| compound | functional | remark | result |
|---|---|---|---|
| GaP/In0.125Al0.875P on GaP(110) | HSE06 with spin–orbit coupling | - | conduction-band edge of In0.125Al0.875P above that of GaP -0.590 eV; valence-band edge of GaP above that of In0.125Al0.875P 0.385 eV; calculated bandgap of GaP 2.218 eV; calculated bandgap of In0.125Al0.875P 2.013 eV |
| HgCdS (Hg fraction 0.125)/CdMgS (Cd fraction 0.8125) heterojunction, pseudomorphic on InP(001) | HSE06 with spin–orbit coupling | - | conduction-band edge of Cd0.8125Mg0.1875S above that of Hg0.125Cd0.875S 0.400 eV; valence-band edge of Hg0.125Cd0.875S above that of Cd0.8125Mg0.1875S 0.197 eV; calculated bandgap of Hg0.125Cd0.875S 1.835 eV; calculated bandgap of Cd0.8125Mg0.1875S 2.433 eV |
| Ba0.5Pb0.5HfO3/Ba0.5Pb0.5SnO3 on Ba0.5Pb0.5SnO3(001) | a dielectric-dependent hybrid with spin–orbit coupling | this method failed a lab check: barrier for electrons | conduction-band edge of Ba0.5Pb0.5SnO3 above that of Ba0.5Pb0.5HfO3 -1.919 eV |
| Sr0.5Pb0.5ZrO3/PbHfO3 heterojunction, pseudomorphic on PbHfO3(001) | a dielectric-dependent hybrid with spin–orbit coupling | this method failed a lab check: barrier for electrons | conduction-band edge of PbHfO3 above that of Sr0.5Pb0.5ZrO3 -0.852 eV |
| CdMgS (Cd fraction 0.625)/ZnCdSe (Zn fraction 0.625) heterojunction, pseudomorphic on ZnS0.3125Te0.6875(110) | HSE06 with spin–orbit coupling | - | conduction-band edge of Zn0.625Cd0.375Se above that of Cd0.625Mg0.375S -0.119 eV; valence-band edge of Cd0.625Mg0.375S above that of Zn0.625Cd0.375Se -0.812 eV; calculated bandgap of Cd0.625Mg0.375S 2.727 eV; calculated bandgap of Zn0.625Cd0.375Se 1.797 eV |
| MgSTe (Te fraction 0.0625)/Zn0.8125Mg0.1875S0.6875Te0.3125 heterojunction, pseudomorphic on GaAs(001) | HSE06 with spin–orbit coupling | - | conduction-band edge of Zn0.8125Mg0.1875S0.6875Te0.3125 above that of MgS0.9375Te0.0625 -0.427 eV; valence-band edge of MgS0.9375Te0.0625 above that of Zn0.8125Mg0.1875S0.6875Te0.3125 -1.070 eV; calculated bandgap of MgS0.9375Te0.0625 3.631 eV; calculated bandgap of Zn0.8125Mg0.1875S0.6875Te0.3125 2.134 eV |
| PbHf0.75Ti0.25O3/LaScO3 heterojunction, pseudomorphic on PbHf0.75Ti0.25O3(001) | a dielectric-dependent hybrid with spin–orbit coupling | this method failed a lab check: barrier for electrons | conduction-band edge of LaScO3 above that of PbHf0.75Ti0.25O3 1.975 eV |
| Ge/SiGe (Ge fraction 0.78125) heterojunction, pseudomorphic on Si0.3125Ge0.6875(001) | HSE06 with spin–orbit coupling | - | conduction-band edge of Si0.21875Ge0.78125 above that of Ge -0.006 eV; valence-band edge of Ge above that of Si0.21875Ge0.78125 0.226 eV; calculated bandgap of Ge 0.699 eV; calculated bandgap of Si0.21875Ge0.78125 0.920 eV |
| In0.75Al0.25As0.8125P0.1875/InGaP (In fraction 0.9375) heterojunction, pseudomorphic on InP(001) | HSE06 with spin–orbit coupling | - | conduction-band edge of In0.9375Ga0.0625P above that of In0.75Al0.25As0.8125P0.1875 0.035 eV; valence-band edge of In0.75Al0.25As0.8125P0.1875 above that of In0.9375Ga0.0625P 0.272 eV; calculated bandgap of In0.75Al0.25As0.8125P0.1875 1.058 eV; calculated bandgap of In0.9375Ga0.0625P 1.365 eV |
| BaZrO3/Ba0.5Pb0.5HfO3 on SrZr0.5Hf0.5O3(001) | a dielectric-dependent hybrid with spin–orbit coupling | this method failed a lab check: barrier for electrons | conduction-band edge of Ba0.5Pb0.5HfO3 above that of BaZrO3 -0.075 eV |
| GaN/AlGaN (Al fraction 0.375) heterojunction, pseudomorphic on GaN(10−10) | HSE06 with spin–orbit coupling | - | conduction-band edge of Al0.375Ga0.625N above that of GaN 0.364 eV; calculated bandgap of GaN 3.222 eV; calculated bandgap of Al0.375Ga0.625N 3.818 eV |
| SiGe (Ge fraction 0.25)/SiGe (Ge fraction 0.0625) heterojunction, pseudomorphic on Si(001) | HSE06 with spin–orbit coupling | - | conduction-band edge of Si0.9375Ge0.0625 above that of Si0.75Ge0.25 -0.061 eV; valence-band edge of Si0.75Ge0.25 above that of Si0.9375Ge0.0625 0.199 eV; calculated bandgap of Si0.75Ge0.25 0.935 eV; calculated bandgap of Si0.9375Ge0.0625 1.073 eV |
| BaTiO3/Sr0.5Pb0.5Sn0.25Ti0.75O3 heterojunction, pseudomorphic on SrTiO3(001) | a dielectric-dependent hybrid with spin–orbit coupling | this method failed a lab check: barrier for electrons | conduction-band edge of Sr0.5Pb0.5Sn0.25Ti0.75O3 above that of BaTiO3 0.009 eV |
| In0.25Ga0.75As0.625P0.375/In0.125Ga0.875As on GaAs(001) | HSE06 with spin–orbit coupling | - | conduction-band edge of In0.125Ga0.875As above that of In0.25Ga0.75As0.625P0.375 -0.123 eV; valence-band edge of In0.25Ga0.75As0.625P0.375 above that of In0.125Ga0.875As -0.167 eV; calculated bandgap of In0.25Ga0.75As0.625P0.375 1.380 eV; calculated bandgap of In0.125Ga0.875As 1.089 eV |
| CdTe/InSb heterojunction, pseudomorphic on InSb(110) | HSE06 with spin–orbit coupling | this method failed a lab check: barrier for electrons | conduction-band edge of InSb above that of CdTe -0.481 eV |
| ZnMgTe (Zn fraction 0.3125)/Hg0.6875Zn0.3125Se0.0625Te0.9375 heterojunction, pseudomorphic on MgTe(001) | HSE06 with spin–orbit coupling | - | conduction-band edge of Hg0.6875Zn0.3125Se0.0625Te0.9375 above that of Zn0.3125Mg0.6875Te -1.489 eV; valence-band edge of Zn0.3125Mg0.6875Te above that of Hg0.6875Zn0.3125Se0.0625Te0.9375 -0.772 eV; calculated bandgap of Zn0.3125Mg0.6875Te 2.456 eV; calculated bandgap of Hg0.6875Zn0.3125Se0.0625Te0.9375 0.195 eV |
| In0.0625Ga0.9375As0.8125Sb0.1875/GaAsSb (Sb fraction 0.8125) heterojunction, pseudomorphic on InP(001) | HSE06 with spin–orbit coupling | - | conduction-band edge of GaAs0.1875Sb0.8125 above that of In0.0625Ga0.9375As0.8125Sb0.1875 0.475 eV; valence-band edge of In0.0625Ga0.9375As0.8125Sb0.1875 above that of GaAs0.1875Sb0.8125 -0.410 eV; calculated bandgap of In0.0625Ga0.9375As0.8125Sb0.1875 0.565 eV; calculated bandgap of GaAs0.1875Sb0.8125 0.630 eV |
| SiGe (Ge fraction 0.84375)/SiGe (Ge fraction 0.46875) heterojunction, pseudomorphic on Si0.25Ge0.75(001) | HSE06 with spin–orbit coupling | - | conduction-band edge of Si0.53125Ge0.46875 above that of Si0.15625Ge0.84375 -0.361 eV; valence-band edge of Si0.15625Ge0.84375 above that of Si0.53125Ge0.46875 0.269 eV; calculated bandgap of Si0.15625Ge0.84375 0.899 eV; calculated bandgap of Si0.53125Ge0.46875 0.807 eV |
| AlGaP (Al fraction 0.3125)/AlP heterojunction, pseudomorphic on GaP(110) | HSE06 with spin–orbit coupling | - | conduction-band edge of AlP above that of Al0.3125Ga0.6875P -0.422 eV; valence-band edge of Al0.3125Ga0.6875P above that of AlP 0.405 eV; calculated bandgap of Al0.3125Ga0.6875P 2.211 eV; calculated bandgap of AlP 2.193 eV |
| In0.3125Ga0.6875As0.5Sb0.5/InAlAs (In fraction 0.5625) heterojunction, pseudomorphic on GaP0.3125Sb0.6875(001) | HSE06 with spin–orbit coupling | - | conduction-band edge of In0.5625Al0.4375As above that of In0.3125Ga0.6875As0.5Sb0.5 0.084 eV; valence-band edge of In0.3125Ga0.6875As0.5Sb0.5 above that of In0.5625Al0.4375As 0.739 eV; calculated bandgap of In0.3125Ga0.6875As0.5Sb0.5 0.465 eV; calculated bandgap of In0.5625Al0.4375As 1.288 eV |
| Al0.1875Ga0.8125As/GaP on AlP(001) | HSE06 with spin–orbit coupling | - | conduction-band edge of GaP above that of Al0.1875Ga0.8125As -0.008 eV; valence-band edge of Al0.1875Ga0.8125As above that of GaP 0.559 eV; calculated bandgap of Al0.1875Ga0.8125As 1.598 eV; calculated bandgap of GaP 2.149 eV |
| Al0.5625Ga0.4375N/Al0.1875Ga0.8125N on AlN(0001) | HSE06 with spin–orbit coupling | - | conduction-band edge of Al0.1875Ga0.8125N above that of Al0.5625Ga0.4375N -0.473 eV; calculated bandgap of Al0.5625Ga0.4375N 4.539 eV; calculated bandgap of Al0.1875Ga0.8125N 3.693 eV |
| Ge/ZnSSe (Se fraction 0.5625) heterojunction, pseudomorphic on Ge(110) | HSE06 with spin–orbit coupling | this method failed a lab check: barrier for electrons | conduction-band edge of ZnS0.4375Se0.5625 above that of Ge 0.011 eV |
| InP/InAlAs (In fraction 0.3125) heterojunction, pseudomorphic on In0.3125Al0.6875As(001) | HSE06 with spin–orbit coupling | - | conduction-band edge of In0.3125Al0.6875As above that of InP 0.527 eV; valence-band edge of InP above that of In0.3125Al0.6875As -0.056 eV; calculated bandgap of InP 1.412 eV; calculated bandgap of In0.3125Al0.6875As 1.883 eV |
| AlGaSb (Al fraction 0.3125)/AlGaSb (Al fraction 0.1875) heterojunction, pseudomorphic on GaSb(110) | HSE06 with spin–orbit coupling | - | conduction-band edge of Al0.1875Ga0.8125Sb above that of Al0.3125Ga0.6875Sb -0.129 eV; valence-band edge of Al0.3125Ga0.6875Sb above that of Al0.1875Ga0.8125Sb -0.051 eV; calculated bandgap of Al0.3125Ga0.6875Sb 0.983 eV; calculated bandgap of Al0.1875Ga0.8125Sb 0.802 eV |
| GaPSb (Sb fraction 0.3125)/In0.0625Al0.25Ga0.6875As0.625P0.375 heterojunction, pseudomorphic on GaAs(001) | HSE06 with spin–orbit coupling | - | conduction-band edge of In0.0625Al0.25Ga0.6875As0.625P0.375 above that of GaP0.6875Sb0.3125 -0.011 eV; valence-band edge of GaP0.6875Sb0.3125 above that of In0.0625Al0.25Ga0.6875As0.625P0.375 0.425 eV; calculated bandgap of GaP0.6875Sb0.3125 1.456 eV; calculated bandgap of In0.0625Al0.25Ga0.6875As0.625P0.375 1.870 eV |
| AlGaSb (Al fraction 0.5625)/AlGaSb (Al fraction 0.75) heterojunction, pseudomorphic on InAs(110) | HSE06 with spin–orbit coupling | - | conduction-band edge of Al0.75Ga0.25Sb above that of Al0.5625Ga0.4375Sb 0.044 eV; valence-band edge of Al0.5625Ga0.4375Sb above that of Al0.75Ga0.25Sb 0.080 eV; calculated bandgap of Al0.5625Ga0.4375Sb 1.162 eV; calculated bandgap of Al0.75Ga0.25Sb 1.286 eV |
| InAs/AlGaSb (Al fraction 0.625) heterojunction, pseudomorphic on In0.9375Ga0.0625As(110) | HSE06 with spin–orbit coupling | - | conduction-band edge of Al0.625Ga0.375Sb above that of InAs 1.284 eV; valence-band edge of InAs above that of Al0.625Ga0.375Sb -0.420 eV; calculated bandgap of InAs 0.318 eV; calculated bandgap of Al0.625Ga0.375Sb 1.183 eV |
| AlGaP (Al fraction 0.625)/AlGaP (Al fraction 0.3125) heterojunction, pseudomorphic on Al0.3125Ga0.6875P(001) | HSE06 with spin–orbit coupling | - | conduction-band edge of Al0.3125Ga0.6875P above that of Al0.625Ga0.375P 0.193 eV; valence-band edge of Al0.625Ga0.375P above that of Al0.3125Ga0.6875P -0.183 eV; calculated bandgap of Al0.625Ga0.375P 2.222 eV; calculated bandgap of Al0.3125Ga0.6875P 2.232 eV |
| In0.875Al0.125As0.3125P0.6875/Zn0.4375Cd0.3125Mg0.25Se heterojunction, pseudomorphic on InP(110) | HSE06 with spin–orbit coupling | this method failed a lab check: barrier for electrons | conduction-band edge of Zn0.4375Cd0.3125Mg0.25Se above that of In0.875Al0.125As0.3125P0.6875 0.110 eV |
| AlGaP (Al fraction 0.625)/AlGaP (Al fraction 0.1875) heterojunction, pseudomorphic on Al0.1875Ga0.8125P(001) | HSE06 with spin–orbit coupling | - | conduction-band edge of Al0.1875Ga0.8125P above that of Al0.625Ga0.375P 0.283 eV; valence-band edge of Al0.625Ga0.375P above that of Al0.1875Ga0.8125P -0.255 eV; calculated bandgap of Al0.625Ga0.375P 2.215 eV; calculated bandgap of Al0.1875Ga0.8125P 2.242 eV |
| GaP/AlPSb (Sb fraction 0.0625) heterojunction, pseudomorphic on GaP(001) | HSE06 with spin–orbit coupling | - | conduction-band edge of AlP0.9375Sb0.0625 above that of GaP -0.640 eV; valence-band edge of GaP above that of AlP0.9375Sb0.0625 0.164 eV; calculated bandgap of GaP 2.218 eV; calculated bandgap of AlP0.9375Sb0.0625 1.742 eV |